r²SCAN predicts that Ca<sub>2</sub>Pd<sub>2</sub>In in C2/c has an average bond length from Ca to its 15 closest atoms of 3.416 angstrom.